Computed values

Task: estimate the MACE-MPA-0 (machine-learned potential) result for a neutral S vacancy in InGaSSe in R3m (28-atom cell, from the pure elements) (remark: doubtful: it includes the strain energy of another functional's geometry).
Answer: defect formation energy 2.65 eV

Task: estimate the DFT-PBE result for the CuInPI(11-20) surface in R3m (18.6 Å film).
Answer: calculated band gap 0.89 eV